First-principles data

| Compound | Symmetry | System | Functional | a-axis lattice constant [Å] | ⟨d$_{NN}$⟩ (dopant site, 4-fold coordination) [Å] | Relative variation of the volume per atom [%] |
|---|---|---|---|---|---|---|
| CuSbTe | P2$_{1}$3, no. 198 | Cl on the Te site (Cl$_{\mathrm{Te}}$), 1 in 8 | r²SCAN | 6.546 | 2.851 | -0.206 |